Simulation summary

WAl12 [Im-3], r2SCAN lattice parameters and atomic positions by HSE06 + Boltzmann transport with a constant mean free path (remark: not checked against measurements) -> Δρ⊥/ρ0 (orbital, averaged over three axes, Bλ = 100 T·nm) 4.4 %, Δρ⊥/ρ0 (orbital, averaged over three axes, Bλ = 1000 T·nm) 100 %, longitudinal Lorentz-force magnetoresistance Δρ/ρ0 (three-axis mean, B × mean free path = 100 T nm) 2.7 %, longitudinal Lorentz-force magnetoresistance Δρ/ρ0 (three-axis mean, B × mean free path = 1000 T nm) 44 %